DFT results

Compound  Case  Functional  Remark  Result
splitting of CH3N(CH3)CH2CH* into N(CH3)2* and CH2CH* on the (010) face of NiSi terminated by nickel and silicon (b the shortest axis, c the longest)  -  RPBE//rev-vdW-DF2  -  activation barrier from the adsorbed reactant 0.99 eV
the reaction N2O* → N2* + O* on Ru(0001) precovered with 1.9 (MeCp) per nm²  1.59 nm² cell  r²SCAN+rVV10//rev-vdW-DF2  the same calculation in rev-vdW-DF2 missed its lab check on clean surfaces' barriers  activation barrier from the adsorbed reactant 0.21 eV; reverse activation barrier from the separately adsorbed products 3.10 eV; energy of the transition state relative to the gas-phase reactant -1.39 eV